DFT results

LiBO2 (space group I-42d), (110) surface, 8.9 Å film
functional: HSE06@PBE
VBM depth below vacuum: 7.91 eV

paratellurite (tellurium(IV) oxide), (001) surface plane, 9.3-Å-thick slab
functional: GGA-PBEsol
VBM depth below vacuum: 5.30 eV

TiSnS4 (space group Imma, orthorhombic), (110) surface plane, 10.0-Å-thick slab
functional: GGA-PBE
VBM depth below vacuum: 6.14 eV

TiSiC2 (space group R3m, rhombohedral), (11-20) surface plane, 7.9-Å-thick slab
functional: GGA-PBEsol
VBM depth below vacuum: 4.30 eV

Sn4Se5S3 (space group Cm), sheet, 1 layer
functional: PBE+D3(BJ)
remark: doubtful
VBM depth below vacuum: 6.13 eV

greenockite (cadmium monosulfide), (10-10) surface plane, 3.6-Å-thick slab
functional: GGA-PBE
VBM depth below vacuum: 5.70 eV
experimental value: CdS (P63mc): ionisation energy = 7.21 eV

indium mononitride (InN), (11-20) surface plane, 3.6-Å-thick slab
functional: GGA-PBE
VBM depth below vacuum: 5.43 eV

CaMnO3 (space group Pnma), (100) surface, 5.3 Å film
functional: DFT-LDA
remark: not the ground state
VBM depth below vacuum: 5.04 eV

Zr2SnPtSe8, isolated sheet
functional: SCAN
VBM depth below vacuum: 5.69 eV

InAlAsSb (space group R3m, rhombohedral), (11-20) surface plane, 4.3-Å-thick slab
functional: HSEsol
VBM depth below vacuum: 5.61 eV

AlCu2InO4 (space group P-3m1, trigonal), (11-20) surface plane, 7.8-Å-thick slab
functional: r²SCAN
VBM depth below vacuum: 4.47 eV

InGaAlN3 (space group P2_1, monoclinic), (001) surface plane, 4.9-Å-thick slab
functional: SCAN
VBM depth below vacuum: 6.01 eV